Simulation summary

cubic Si [No. 227], brittle cleavage on a (111) plane containing an interstitial copper layer, 1 Cu per 4 primitive in-plane unit cells (planar density 1.95 × 10¹⁴ cm⁻²), electrically neutral cell, fracture plane between layers 2.36 Å apart, Cu inside the crystal before fracture
functional: r2SCAN
q_Bader(Cu): 0.04 e
d_min(Cu-Si): 2.397 Å
out-of-plane expansion at the sheet: 0.03 Å